Computed values

crystal & space group & system & theory & remark & result & experimental value \\
\hline
Hf2PtCu & - & (110) film, about 9 Å thick, with Mn for the outermost Cu & DFT-PBE & - & nearest-neighbor distance averaged over all atoms 2.667 Å; separation of the outermost nuclei along the surface normal 7.013 Å; substituent–host nearest-neighbor distance in the film 2.513 Å & - \\
monoclinic ordered Al$_{1.5}$Ga$_{0.5}$O$_{3}$ & Cm, #8 & V$_\text{O}$ (q = 0) center (site 6 of 6), 30-atom cell, chemical potentials of the pure elements & PBE+D3(BJ) & doubtful: it includes the strain energy of another functional's geometry & energy of formation 6.59 eV & - \\
GaAl & Cmmm & - & PET-MAD-S 1.6 (machine-learned potential) & - & average volume per atom 16.5 Å3/atom & - \\
trigonal MoSSe & P3m1, #156 & V$_\text{S}$ (q = 0) center (site 4 of 4), 36-atom cell, chemical potentials of the pure elements & DFT (LDA) & doubtful: it includes the strain energy of another functional's geometry & energy of formation 3.61 eV & - \\
monoclinic BiS$_{2}$ & C2/m, #12 & - & DFT-PBE & - & formation energy -0.28 eV atom⁻¹ & - \\
orthorhombic PbO & Pmn2$_{1}$, #31 & ultrathin sheet, 3-layer stack & LDA (VWN) & - & calculated energy band gap 1.81 eV & bulk PbO (α, P4/nmm): band gap = 1.96 eV (direct) \\
rhombohedral KYF$_{4}$(11$\bar{2}$0) surface & R$\bar{3}$m, #166 & film thickness 5.9 Å & rev-vdW-DF2 & doubtful: it includes the strain energy of another functional's geometry & surface energy 0.53 J m⁻² & - \\
CoAg2Sn2 & P-6m2 & - & DFT-PBEsol & - & lattice parameter a 4.417 Å; cell length c 5.419 Å; volumetric mass density 9.287 g/cc; nearest-neighbor distance averaged over all atoms 2.638 Å; shortest interatomic contact 2.550 Å & - \\